## dissociation of adsorbed SiH3Cl into SiH2Cl* and H* on Si-terminated NiSi2(111) bearing 1.7 PF3 per nm², simulation cell of 1.15 nm² in the surface plane
rev-vdW-DF2 results
remark: this method missed its lab check on clean surfaces' barriers; an adsorbed state may be short-lived
activation barrier for the back reaction starting from separately adsorbed products: 1.52 eV